Q: What does B2GP-PLYP-D3(BJ)//ωB97X-D3(BJ) give for the gas-phase dissociative electron attachment e⁻ + ZnMe(nBu) → ZnMe + nBu⁻ (remark: not checked against measurements)?
A: The thermochemical threshold energy at 0 K is 2.99 eV.

Q: What does rev-vdW-DF2 give for HCN adsorbate on Mo5Si3(110), Si-terminated?
A: The zero-point energy change on adsorption is 0.05 eV, the net Bader charge on the adsorbate is -1.46 e, the work function change on adsorption (one adsorbate per 1.01 nm²) is -0.18 eV and the highest harmonic wavenumber of the adsorbate is 3058 cm-1.

Task: estimate the ωB97M-V/SMD//B3LYP-D4 with no outer waters result for the aqueous species Si(C6H5O7)(OH)3²⁻ (trigonal bipyramidal, singlet, ligand bound by 1 alcohol O and 1 carboxyl O, protonated at carboxyl O; ligand, in any protonation state: citrate).
Answer: intrinsic atomic orbital charge on Si 1.87 e, intrinsic atomic orbital charge on the citrate ligand -2.24 e, mean intrinsic atomic orbital charge per hydroxide ligand -0.54 e and intrinsic atomic orbital charge on the most positive H 0.406 e

Task: estimate the r²SCAN result for an O atom (bonded to 2 Ga and 1 Zn; 3.14 Å from the defect) at an O vacancy (charge 0; the missing O was bonded to 3 Ga; nearest metals Ga at 1.5 Å, Ga at 1.7 Å, Ga at 2.6 Å, Ga at 3.4 Å and Zn at 3.4 Å) in amorphous In-Ga-Zn oxide (In:Ga:Zn = 1:2:1) (remark: not checked against measurements; a learned potential made the glass; with the core hole its sign may differ).
Answer: initial-state O 1s binding-energy shift (relative to its element's mean in the defect-free film) -0.17 eV and initial-state O 1s binding-energy shift (relative to the same atom without the defect) -0.26 eV

Task: estimate the PBEsol on r2SCAN geometries result for an Ru-atom interstitial in amorphous SiCN:H film material with hydrogen concentration of 39 at.% (charge state 0, averaged over cells) (remark: not checked against measurements; the glass is a bond-switching model; an electronic state is unsure; a saddle is unconfirmed; a lower path may be missing).
Answer: barrier to migrate 10 Å from its lowest site 3.60 eV

Task: estimate the PBEsol result for zinc- and niobium-codoped wurtzite GaN, with 25% and 12.5% of cation sites occupied, respectively (fully relaxed, single Ga30Zn12Nb6N48 SQS, single domain) (remark: not checked against measurements).
Answer: piezoelectric constant e33 1.08 C/m², piezoelectric constant e31 -0.40 C/m², piezoelectric constant e15 -0.21 C/m² and piezoelectric constant e31,f of a clamped film -0.78 C/m²

Q: What does HSE06 give for the N_{O}-Al_{Ti} associate in anatase (TiO2) (energetically preferred configuration in each charge state) (remark: not checked against measurements)?
A: The change in formation energy at a hydrostatic volume change of -1.5% (charge +4, Fermi level at the valence band top) is 323 meV, the change in formation energy at -2% biaxial strain in the (001) plane (charge +4, Fermi level at the valence band top) is 38 meV and the change in formation energy at -1% strain under uniaxial stress along [100] in the most favourable orientation (charge +4, Fermi level at the valence band top) is -59 meV.

Task: estimate the r2SCAN + Landauer transport result for N-decorated Σ3 (112)[1-10] coherent twin boundary of bcc Mo (interstitial impurity, 2.74 impurity atoms per nm²) (remark: this method missed its lab check on pure metals' clean boundaries; may not be converged).
Answer: specific resistance added to the clean boundary's 0.147 fΩ m², specific resistance 0.800 fΩ m², mean electron reflection probability 49.0 % and Landauer conductance per area 0.6121 ×10¹⁵ S/m²

Task: estimate the a collision-limit estimate on ωB97M(2)//PBE0-D3(BJ) result for the gas-phase reaction WO2F2 → WOF2 + O (remark: not checked against measurements).
Answer: log10 of an upper bound on the high-pressure rate constant in s⁻¹ (200 °C) -57.9, log10 of an upper bound on the high-pressure rate constant in s⁻¹ (300 °C) -44.7 and log10 of an upper bound on the high-pressure rate constant in s⁻¹ (400 °C) -35.5

Q: What does ωB97M-V/SMD//B3LYP-D4 give for H2PO4⁻-mediated Si–N bond breaking in the Si(OH)3-NH2 cluster model of silicon nitride in water (3 added explicit waters, c(etchant) = 1 mol/L, along the associative path) (remark: this method missed its lab check)?
A: The electronic energy of the reactant complex relative to the separated reactants is -57.7 kJ/mol, the electronic energy of the first transition state relative to the separated reactants (Si-O forms) is -48.9 kJ/mol, the electronic energy of the intermediate relative to the separated reactants (adduct) is -108.5 kJ/mol, the electronic energy of the second transition state relative to the separated reactants (Si-N breaks) is -79.4 kJ/mol and the electronic energy of the product complex relative to the separated reactants is -118.5 kJ/mol.

Q: What does rev-vdW-DF2 give for the reaction SiCl3I* → SiCl3* + I* on Si-terminated tetragonal MoSi2(112) (remark: this method missed its lab check)?
A: The activation barrier from the adsorbed reactant is 0.38 eV and the energy of the transition state relative to the gas-phase reactant is -0.14 eV.

Task: estimate the LDA result for Al0.83Sc0.17N (wurtzite), In content 2.08% of cation sites (cell relaxed to zero stress, single Al39Sc8InN48 SQS, lowest-energy polarization inversion path found with no imposed uniformity, 48 f.u.) (remark: not checked against measurements).
Answer: switching barrier 80.2 meV per formula unit

Q: What does r2SCAN-D4//ωB97X-D3(BJ) give for the gas-phase dissociative ionization e⁻ + Hf(NMe2)3(OEt) → Hf(NMe2)2(OEt)⁺ + NMe2 + 2 e⁻ (remark: not checked against measurements)?
A: The thermochemical threshold energy at 0 K is 9.25 eV.

Task: estimate the PBEsol on HSE06 geometries result for V_{O} in bixbyite In2O3 in Ia-3 (charge +1, spin 1/2, about C1 symmetry, nucleus: In with 6 O at 2.17 to 2.28 Å, 3.36 Å from the atom with the most spin) (remark: probably depends on the cell's size).
Answer: quadrupole coupling eQVzz/h of ¹¹⁵In 169 MHz and net spin on the atom (in its Voronoi cell) 0.007 electrons

Q: What does HSE06 on r2SCAN+rVV10 geometries give for double-layer α-In2Se3 with an AcBbA lower layer (4-fold side up) and a BcCaB upper layer (4-fold side down) (vertical pressure Pz = 4 GPa, site labels in bottom-up order, uppercase anions) (remark: not checked against measurements; a layer's own planes slip at some shifts, so it may keep its form only by symmetry)?
A: The calculated band gap is 1.3 eV.

Q: What does r2SCAN-D4//ωB97X-D3(BJ) give for gaseous As(OEt) (name: ethoxoarsenic) (remark: the singlet is spin-contaminated, so the true gap is probably about twice this)?
A: The electronic energy of the singlet relative to the triplet is 0.27 eV.